Crystal; Case; Method; Remark; Result
surface-chlorinated monoclinic HfO₂(-111) (Cl coverage: 9.2 atoms/nm²); reaction Hf* + 4 Cl* + 3 Hacac(g) → Hf vacancy + HfCl(acac)3(g) + 3 HCl(g) at a top Hf atom (originally bonded to 4 O and 3 Cl), 1.31 nm² cell; HSE06-D3(BJ)//r²SCAN+rVV10; "r2SCAN+rVV10 missed its lab check on which materials etch; includes the strain of a crowded layer; may include a rearrangement of the surface"; overall reaction energy, normalised to the number of atoms removed 1.21 eV
OH-terminated α-cristobalite SiO₂(101) bearing 4.9 single Si–OH groups per square nanometer; "surface Si atom (bonded to 3 O, and to F of the adsorbate; 1.8 Å below the adsorbate-free surface's top heavy atom) beside reacted GeF4 (split into F3GeHO (with OH from the slab, with no bond to the surface) and F (on Si)), coverage 0.61 per nm²"; r²SCAN ΔSCF on r²SCAN+rVV10 geometries; "its lab check passed, but had no case like this; other products may be lower"; "EB(Si 2p3/2) (adsorbate-free surface E_vac = 0, calibrated to one experimental line) 109.12 eV; Si 2p3/2 core-level shift with respect to the substrate line 0.48 eV; Si 2p3/2 BE shift from the substrate line (initial-state part only) 0.29 eV; screening component of the substrate-referenced silicon 2p3/2 binding-energy shift 0.19 eV"